DFT results

trigonal zirconium iron arsenide (Zr6FeAs2) (#157), germanium on the arsenic site, 1 of 6 replaced / mBEEF / density of states within about 0.4 eV of the Fermi level: 0.925 states/eV per atom
trigonal hafnium zirconium chromium nitride (Hf2Zr3CrN6) (#164) / PBEsol / density of states within about 0.4 eV of the Fermi level: 0.292 states/eV per atom / spin polarisation near the Fermi level: -16.23 % / largest spin moment on one atom: 1.752 μB